Calculated properties

According to RPBE//rev-vdW-DF2, HCHO* → HCO* + H* on Rh(111) with 1.3 hfac ligands per nm² preadsorbed (1.57 nm² cell, hfac: hexafluoroacetylacetonate) has a transition-state energy relative to the adsorbed reactant of 0.14 eV and a reverse Ea relative to isolated adsorbed products of 0.59 eV. At the optB88-vdW//rev-vdW-DF2 level, the reaction SiH3CH3* → SiH2CH3* + H* on Si-terminated NbSi2(10-12) precovered with 6.5 Br per nm² (1.53 nm² cell) (remark: the same calculation in rev-vdW-DF2 missed its lab check on clean surfaces' barriers; the surface itself rearranges; an adsorbed state may be short-lived) shows a transition-state energy relative to the adsorbed reactant of 0.88 eV. At the rev-vdW-DF2 level, the reaction Mo((CH3)3CN)2(NH2)* → Mo((CH3)3CN)(NH2)* + (CH3)3CN* on Mo/N-terminated β-Mo2N(001) (remark: this method missed its lab check; the program warned about an electronic state; only an estimate, as no saddle converged) shows a transition-state energy relative to the adsorbed reactant of 0.89 eV. According to RPBE//rev-vdW-DF2, the reaction SiH2I2* → SiHI2* + H* on Si-terminated tetragonal MoSi2(112) precovered with 8.1 Cl per nm² (1.24 nm² cell) (remark: the surface itself rearranges; the layer has a lower arrangement that the search missed; the layer rearranges into a higher form than its reference, and a lower one may exist; may include a further rebuilding of the surface; the reactant is unbound in this method, so this means little) has a transition-state energy relative to the adsorbed reactant of 3.04 eV. At the optB88-vdW//rev-vdW-DF2 level, the elementary step *H2O2 → 2 *OH on Ir(111) in the presence of 2.9 preadsorbed PF3 species per nm² (surface cell area 1.03 nm²) (remark: the same calculation in rev-vdW-DF2 missed its lab check on clean surfaces' barriers) shows a transition-state energy relative to the adsorbed reactant of 0.03 eV, a reverse Ea relative to isolated adsorbed products of 2.36 eV and a difference in gas-referenced transition-state energy between the covered and clean surfaces (covered − clean) of -0.10 eV. According to RPBE//rev-vdW-DF2, the reaction chd* → cyclo[CH2CHCHCHCHCH]* + H* on Mo(110) precovered with 2.3 (EtCp) per nm² (1.75 nm² cell, chd: 1,3-cyclohexadiene) (remark: the reactant is unbound in this method, so this means little) has a transition-state energy relative to the adsorbed reactant of 0.24 eV. According to optB88-vdW//rev-vdW-DF2, the elementary step Al(C2H5)(CH3)* → Al(C2H5)* + CH3* on the Al-terminated D0₂₃-ZrAl3(110) slab (remark: the same calculation in rev-vdW-DF2 missed its lab check) has a transition-state energy relative to the adsorbed reactant of 0.01 eV. According to RPBE//rev-vdW-DF2, the reaction Ti(cyclo[CCHCHCHCHCH])* → Ti* + cyclo[CCHCHCHCHCH]* on Si/Ti-terminated C54-TiSi2(131) (axes a < b < c) has a transition-state energy relative to the adsorbed reactant of 1.79 eV.